DFT results

A (100) film of FeNi4 (about 7 Å thick ({211} on the underlying cubic axes)) was studied in DFT (r2SCAN), where its net spin moment equals 1.2 Bohr magnetons per atom.